Calculated properties

1. hexagonal Sc3Ni7B2 (P63/mmc, #194), (10-11) facet, no spin: r²SCAN surface formation energy 2.30 J/m²
2. pyrochlore lanthanum dititanate, (331) facet: r²SCAN surface formation energy 1.00 J/m²